With DFT-HSE06, we obtain for molybdenum replacing hafnium in monoclinic hafnium dioxide in P2_1/c, No. 14 (charge -2, spin 1, about C1 symmetry, nucleus: O with 3 Hf at 2.07 to 2.12 Å, 2.65 Å from the atom with the most spin) (remark: this charge is never the stable one) a ¹⁷O principal hyperfine coupling constant (smallest in magnitude) of -16.4 MHz, a principal component of A(¹⁷O) with the second-largest magnitude of -17.5 MHz, a ¹⁷O A-tensor eigenvalue of largest magnitude of -25.3 MHz and a core contribution to the ¹⁷O Fermi contact term of 2.08 MHz.
With LAK on r²SCAN geometries, we obtain for a Ga atom (neighbours O at 1.77, 1.78 and 1.82 Å; nearest metal Ga at 3.20 Å; 2.11 Å from the defect) at an O vacancy (charge +2; the missing O was bonded to 2 In and 1 Ga; nearest metals Ga at 2.1 Å, In at 2.4 Å, In at 2.7 Å, Ga at 3.0 Å and Ga at 3.4 Å) in amorphous indium gallium oxide with an atomic In:Ga ratio of 1:2 (remark: such values missed their lab check; a learned potential made the glass) a ⁷¹Ga C_Q of 61.0 MHz and an electric-field-gradient (EFG) asymmetry η of 0.09.
With r²SCAN+rVV10, we obtain for the reaction Hf(NMe2)4 → C8H23HfN4* + H* (by C-H scission; Hf(NMe2)4 = tetrakis(dimethylamido)hafnium) at a full inhibitor layer of pyridine (bound by pyridine → C5H4N* + H*; 3.8 per nm²), less one molecule per cell, on clean (001) surface of C54-TiSi2 (1.57 nm² supercell) (remark: not checked against measurements; from a constrained structure, not a true saddle; its electronic state is in doubt; the slab has a lower form) an E_TS − E(separated reactants) of 0.85 eV, a transition-state energy relative to the adsorbed state of 1.80 eV and a TS energy on the inhibited surface relative to that on the uninhibited surface, each at its best site of 3.31 eV.
Calculations on a freestanding 0.79-nm-thick (001)-oriented thin film of dimolybdenum nitride in I4_1/amd, No. 141 (12 monolayers) with RPBE on rescaled r²SCAN geometries yield a N(E_F) of 0.492 states/(eV atom).
Calculations on the S–W pair (neutral atoms, isolated) (b = 0 trajectory on the lowest electronic state found, as a function of relative translational energy) with scalar-relativistic ωB97M-V (remark: not checked against measurements) yield a r_min(E = 1000 eV) of 0.580 Å and a r_min(E = 3000 eV) of 0.4101 Å.
Calculations on gallium-doped silicon (Fd-3m) with a substitutional dopant concentration of 2.3×10²⁰ cm⁻³ (0.463 at.%) (neutral dopants on a regular lattice, r2SCAN cell of the dopant-free crystal, SOC off) with TASK on r²SCAN geometries (remark: not checked against measurements) yield a doping-induced valence band edge shift (aligned at the host cores) of 0.057 eV, a remaining spectral weight at the top of the valence band of 95 %, a gallium character of the valence band edge of 2.4 %, a ΔE_C on doping (host-core aligned) of 0.019 eV, an unfolded spectral weight of the conduction band minimum of 99 % and a fraction of the conduction band edge state on gallium of 0.3 %.
Calculations on an intermediate of the gas-phase ligand exchange CuI + Zn(C2H5)2 → Cu(C2H5) + Zn(C2H5)I (singlet, with both the old and the new bonds, off the path) with ωB97M-V//ωB97X-D3(BJ) (remark: not checked against measurements) yield a relative enthalpy at 298 K (vs. separated reactants) of -111.5 kJ mol⁻¹.
With LAK on r²SCAN geometries, we obtain for an O atom (bonded to 1 In, 1 Ga and 1 Zn; 3.79 Å from the defect) at an O vacancy (charge 0; the missing O was bonded to 2 In, 1 Ga and 1 Zn; nearest metals Zn at 1.8 Å, In at 1.9 Å, In at 2.7 Å, Ga at 3.3 Å and Ga at 3.5 Å) in amorphous InGaZnO4 (cooled at 270 K/ps) (remark: such values missed their lab check; a learned potential made the glass; includes a lasting rearrangement of the glass) a ¹⁷O quadrupole coupling C_Q (eQV_zz/h) of 3.31 MHz.
With transition-state theory on optB88-vdW//r²SCAN+rVV10, we obtain for methanethiol adsorbed on a-Si3N4 slab terminated by NH2 (4.3 nm⁻²) and NH (4.3 nm⁻²) (1.16 nm² supercell, gas pressure 10 Pa) (remark: not checked against measurements; one patch of a glass that a learned potential made; the slab has a lower form) a common logarithm of the fraction of sites occupied by the intact molecule at equilibrium at 250 °C, disregarding reactions of -6.0.
Calculations on near-interfacial V_O in an amorphous ZrO2/Al2O3 bilayer, both layers amorphous (site in the amorphous ZrO2 film, 1.7 Å off interface 2, bonds to 1 aluminum and 2 zirconium) with TASK (remark: one site in one model; shallow levels aren't counted; a nearby site is lower; a lower state of another sort isn't counted; includes a wider rearrangement of the stack; the carrier is trapped on other atoms nearby; a lower structure may be missing) yield a q(E_F = E_VBM), a-ZrO2 of 2 e and a most stable charge state when E_F lies at the CBM of a-ZrO2 of 0.00 e.
With HSE06 ΔSCF on r²SCAN geometries, we obtain for an In atom (with a share of the trapped electrons; neighbours O at 2.15, 2.19, 2.30 and 2.46 Å; nearest metal Zn at 2.64 Å; 4.89 Å from the defect) at interstitial H (charge -1; as a hydroxyl; nearest metals Zn at 2.1 Å, In at 2.4 Å, Zn at 2.5 Å, Zn at 2.6 Å and Zn at 2.9 Å) in In-Ga-Zn oxide (amorphous, 5:1:6 metal atomic ratio) (remark: not checked against measurements; a learned potential made the glass; the structure isn't a minimum in HSE06; it may ionize in a larger cell; metals trap two of the electrons, and in HSE06 such forms are almost never as stable as charge +1; includes a lasting rearrangement of the glass; without the cell's charged background, about 0.2 eV higher per unit of positive charge) an In 3d core-level binding energy shift relative to the In average in the defect-free film of -0.69 eV.
With r²SCAN+SOC + Boltzmann transport with a constant mean free path, we obtain for Pt5HgP in P4/mmm, No. 123 (cell and coordinates from the r²SCAN meta-GGA) (remark: the same calculation in r2SCAN missed its lab check) a 295 K Hall concentration (unsigned, from the mean Hall coefficient) of 1.42 ×10²² cm⁻³ and a Hall mobility at 295 K divided by the mean free path in nm of 2.56 cm2/V·s.
With rev-vdW-DF2, we obtain for the reaction Ta(NH3)F3* → TaF3* + NH3* on N-terminated ε-TaN(10-11) (remark: this method missed its lab check) a forward activation barrier from the adsorbed reactant of 0.37 eV.
With LAK + Boltzmann transport with a constant mean free path, we obtain for TaMo2B2 in P4/mbm, No. 127 (cell and coordinates from the r²SCAN meta-GGA) (remark: the same calculation in r2SCAN missed its lab check) a 295 K Hall concentration (unsigned, from the mean Hall coefficient) of 2.97 ×10²² cm⁻³ and a Hall mobility at 295 K divided by the mean free path in nm of 2.02 cm2/V·s.
With RPBE on rescaled r²SCAN geometries, we obtain for a freestanding 0.66-nm-thick (111)-oriented thin film of metallic rhodium in Fm-3m, No. 225 (3 atomic layers thick, top surface covered by an ordered hydrogen overlayer at 8 atoms nm⁻²) (remark: this method missed its lab check on elements' work functions) an average work function of the top and bottom surfaces of 4.93 eV.
With PW6B95-D3(BJ)//ωB97X-D3(BJ), we obtain for the gas-phase abstraction MoHCp(CO)3 + H → MoCp(CO)3 + H2 (remark: the same calculation in ωB97M-V missed its lab check on transition metals' reaction enthalpies) a ΔH of reaction at 298 K of -149.7 kJ mol⁻¹.
With r²SCAN+rVV10, we obtain for 6-atom Ir cluster on the Co(0001) surface (lowest-energy structure found, unreacted with the surface) (remark: this method missed its lab check; a larger cell may hold a lower, longer shape; rests on an intact structure that is metastable against reacting with the surface) a dissociation energy into adsorbed 4-atom and 2-atom clusters of 1.96 eV.
Calculations on (cyclopentadienyl)tris(dimethylamido)hafnium adsorbed on a full inhibitor layer of hexafluoroacetylacetone (enol) (bound by Hhfac → C5HO2F6* + ½ H2; 2.0 per nm²), less one molecule per cell, on bare W(110) (1.48 nm² cell) with transition-state theory on r²SCAN+rVV10 (remark: not checked against measurements; with estimated vibrations) yield an Arrhenius activation energy for molecular desorption (250 °C) of 2.84 eV, a lg(A/s⁻¹) for desorption of the undissociated molecule, T = 250 °C of 24.0, a log10(k_des/s⁻¹) for molecular desorption at 150 °C of -9.8, a log10(k_des/s⁻¹) for molecular desorption at 250 °C of -3.3 and a log10(k_des/s⁻¹) for molecular desorption at 350 °C of 1.0.
With DFT-r2SCAN, we obtain for a Ga atom (with a share of the trapped electrons; neighbours O at 1.86, 1.87 and 1.89 Å; nearest metal Ga at 2.40 Å; 2.95 Å from the defect) at interstitial H (charge -1; as a hydroxyl; nearest metals Zn at 2.6 Å, In at 2.6 Å, In at 2.7 Å, Ga at 3.0 Å and Ga at 3.1 Å) in In-Ga-Zn oxide (amorphous, 1:3:2 metal atomic ratio) (remark: such values missed their lab check; a learned potential made the glass; metals trap two of the electrons, and in HSE06 such forms are almost never as stable as charge +1) a ⁷¹Ga C_Q of -16.5 MHz and an electric-field-gradient (EFG) asymmetry η of 0.61.
With DFT-HSE06, we obtain for tantalum replacing gallium in wurtzite gallium mononitride in P6_3mc, No. 186 a zero-phonon line energy E_ZPL for capture of a hole by the defect with charge +1 of 3.00 eV, a structural relaxation energy after a defect of charge +1 captures a hole of 0.64 eV, an average vibrational quantum for hole capture by a center of charge +1 of 84 meV, a lower-bound Huang-Rhys factor for capture of a hole by the defect with charge +1 of 7.6, a classical activation barrier to radiationless hole capture at a centre of charge +1 of 2.18 eV and a photoluminescence peak energy for radiative recombination of a valence-band hole with the defect in charge state +1 of 2.36 eV.
Calculations on O at the (11-24)[1-100] symmetric tilt grain boundary in hcp Ru (one solute atom per 0.65 nm²) with RPBE (remark: only its sign in r2SCAN was checked against measurements) yield a Rice-Wang change in cleavage work per impurity atom (negative when embrittling), impurity at its minimum-energy site on either cleaved surface of -2.33 eV.
With HISS, we obtain for an O vacancy near the interface of SiO2 on the polar faces of 4H-SiC (5.3 Å into the amorphous SiO2 from interface 2, the C face, (000-1), of 4H-SiC against SiO2, at a site bonded to 2 Si, Fermi level at the VBM of 4H-SiC, against O2 molecules) (remark: one site in one model; not checked against measurements) a formation energy for a defect charge of +2 of 4.21 eV, a formation energy for a defect charge of +1 of 5.64 eV and a formation energy for a defect charge of 0 of 5.92 eV.
Calculations on single Re atom on freestanding 1H-WS2 monolayer with one S vacancy in the top S layer with rev-vdW-DF2 on r²SCAN+rVV10 geometries (remark: the same calculation in r2SCAN+rVV10 missed its lab check) yield an energy at the most stable site relative to an adatom on the pristine sheet of -3.17 eV and an energy relative to an adatom on the pristine sheet at the transition state for passing through of 1.05 eV.
With RPBE//rev-vdW-DF2, we obtain for the reaction CHOH* → HCO* + H* on Sc/Si-terminated ScSi(010) (axes c < a < b) (remark: the program warned about an electronic state) a forward activation barrier from the adsorbed reactant of 0.62 eV.